Calculated properties

## Bi$_{3}$SeS$_{3}$ (010) surface (#11), 7.7 Å thick film
HSEsol results
remark: doubtful: it includes the strain energy of another functional's geometry
surface energy per unit area: 0.19 J m⁻²

## Mn (R-3m), (10-11) surface, 10.6 Å film
PBEsol results
remark: doubtful
surface energy per unit area: 3.18 J m⁻²